DFT results

| compound | symmetry | case | functional | result | experiment |
|---|---|---|---|---|---|
| Sr3SeCl4 | R-3m | - | DFT-PBE | density 3.37 g/cm³; energy above competing phases 26 meV/atom; cohesive energy 4.04 eV/atom | - |
| K2MnV2O7 | P-421m | - | r2SCAN+U | density 2.82 g/cm³; energy above competing phases -25 meV/atom | - |
| BC8N | Pm | - | r2SCAN+rVV10 | density 2.30 g/cm³; energy above competing phases 21 meV/atom; cohesive energy 7.54 eV/atom; states at Fermi level 0.02 per eV per atom | - |
| GdCo2NiB2 | Cmmm | - | DFT-r2SCAN | density 8.98 g/cm³; energy above competing phases 38 meV/atom; cohesive energy 5.49 eV/atom; states at Fermi level 0.25 per eV per atom | - |
| CsLiWBr6 | Pmmm | - | r2SCAN+rVV10 | density 4.45 g/cm³; energy above competing phases 176 meV/atom; cohesive energy 3.21 eV/atom | - |
| BaFe2O4 | Cmc21 | - | DFT-r2SCAN | density 4.83 g/cm³; cohesive energy 5.43 eV/atom | density 4.806 g/cm³ (orthorhombic, X-ray density, XRD Rietveld refinement) |
| InVMoO7 | R3m | - | DFT-r2SCAN | density 2.94 g/cm³; energy above competing phases 24 meV/atom; cohesive energy 5.43 eV/atom | - |
| EuIrSn2 | Cmcm | - | DFT (LDA) | density 11.15 g/cm³; states at Fermi level 0.72 per eV per atom | - |
| Li5Ni3O8 | C2/m | - | DFT-r2SCAN | density 4.41 g/cm³; energy above competing phases 29 meV/atom; cohesive energy 4.40 eV/atom | - |
| RbGd2F7 | C2/c | - | DFT-PBE | density 5.24 g/cm³; energy above competing phases 26 meV/atom; cohesive energy 5.42 eV/atom | - |
| Ca2PbI6 | P42/m | - | DFT-r2SCAN | density 3.20 g/cm³; energy above competing phases 22 meV/atom; cohesive energy 3.09 eV/atom | - |
| K3TlS2 | Pn-3m | - | DFT-r2SCAN | density 3.21 g/cm³; cohesive energy 2.79 eV/atom | - |
| Ta4Ni5Ge5 | I-4 | - | r2SCAN+rVV10 | density 10.22 g/cm³; energy above competing phases 99 meV/atom; cohesive energy 5.94 eV/atom | - |
| NaBiSnS4 | Pnma | - | DFT-r2SCAN | density 4.83 g/cm³; energy above competing phases 29 meV/atom; cohesive energy 3.32 eV/atom | - |
| YRhPtSi2 | P4/nmm | - | DFT-PBE | density 8.66 g/cm³; energy above competing phases -15 meV/atom; cohesive energy 6.04 eV/atom; states at Fermi level 0.33 per eV per atom | - |
| SrIr2As2 | I4/mmm | - | DFT-r2SCAN | density 10.23 g/cm³; energy above competing phases 29 meV/atom; cohesive energy 5.05 eV/atom; states at Fermi level 0.41 per eV per atom | - |
| elemental mercury (Hg) | P6_3/mmc | - | DFT-PBE | density 10.65 g/cm³; energy above competing phases -18 meV/atom; cohesive energy 0.19 eV/atom | Hg (solid, R-3m): density 14.17 g/cm³ (234.3 K, solid at melting point), cohesive energy 0.65 eV per atom (0 K) |
| CaTi2O4 | Cmcm | no spin | r2SCAN+U | density 4.39 g/cm³; states at Fermi level 0.382 per eV per atom | - |
| KCuMnS2 | Cccm | - | DFT-r2SCAN | density 3.62 g/cm³; cohesive energy 3.81 eV/atom | - |
| Rb2Mn3Se4 | Ibam | - | r2SCAN+rVV10 | density 4.44 g/cm³; energy above competing phases -74 meV/atom; cohesive energy 3.74 eV/atom | - |
| Mn2OCl2 | Fdd2 | - | DFT-r2SCAN | density 3.64 g/cm³; cohesive energy 4.05 eV/atom | - |
| Cs3Ag3Bi2 | Cmcm | - | r2SCAN+rVV10 | density 6.15 g/cm³; energy above competing phases 41 meV/atom; cohesive energy 2.42 eV/atom | - |
| SrCa2P2 | P-3m1 | - | LAK | density 2.64 g/cm³ | - |
| Li2Mn3O2F4 | C2 | - | r2SCAN+U | density 3.70 g/cm³; energy above competing phases 83 meV/atom | - |
| TiTaAlC | P-3m1 | - | DFT-r2SCAN | density 7.90 g/cm³; energy above competing phases 30 meV/atom; cohesive energy 6.66 eV/atom; states at Fermi level 0.24 per eV per atom | - |
| cesium chromium trichloride (CsCrCl3) | C2/c | - | DFT-r2SCAN | density 3.39 g/cm³; energy above competing phases -15 meV/atom; cohesive energy 3.44 eV/atom | - |
| NaH6TeO6F | R3 | - | r2SCAN+rVV10 | density 3.31 g/cm³; energy above competing phases -12 meV/atom; cohesive energy 3.71 eV/atom | - |
| VBN2 | R3m | - | DFT-r2SCAN | density 5.05 g/cm³; cohesive energy 6.05 eV/atom | - |
| SrMn3O6 | C2 | - | DFT-r2SCAN | density 4.36 g/cm³; cohesive energy 5.18 eV/atom | - |
| Zr3Ti2CSb3 | P6_3/mcm | - | DFT-r2SCAN | density 7.44 g/cm³; energy above competing phases -16 meV/atom; cohesive energy 5.48 eV/atom; states at Fermi level 0.69 per eV per atom | - |
| Li3CuC6 | C2/m | - | DFT-PBE | density 2.61 g/cm³; energy above competing phases 65 meV/atom; cohesive energy 5.50 eV/atom; states at Fermi level 0.24 per eV per atom | - |
| GdCo3Al2 | P6/mmm | - | DFT-r2SCAN | density 7.23 g/cm³; cohesive energy 4.52 eV/atom; states at Fermi level 0.729 per eV per atom | - |